Simulation summary

Formula & Space group & Method & Vzz(Rh) [×10²¹ V/m²] & (Vxx − Vyy)/Vzz at the Rh site & Vzz(Te) [×10²¹ V/m²] & (Vxx − Vyy)/Vzz at the Te site \\
\hline
rhombohedral Rh2Te3 & R-3c & DFT-r2SCAN & 1.34 & 0.00 & -18.6 & 0.13 \\